When Tl2Ge2S3 in R-3m is calculated with vdW-DF3-opt2, the calculated minimum vertical gap of the isolated monolayer minus its band gap is 0.14 eV, the ionisation energy of a free-standing layer is 4.06 eV, the ΔE_vac across an isolated layer is 0.00 eV, the calculated band gap shift of the free-standing single layer relative to the bulk is 0.54 eV and the isolated-layer net areal moment density m/A is 0 μB per nm².

We ran r2SCAN on MgTe in Pm-3n and found that its density ρ is 3.01 g/cm³, its signed distance to the hull of all other phases (positive above) is 112 meV/atom and its atomisation energy per atom is 2.94 eV per atom. In experiments on MgTe (phase not stated), the cohesive energy is 2.86 eV per atom (four-coordinate structure). In experiments on MgTe (wurtzite, P63mc), the density is 3.85 g/cm³.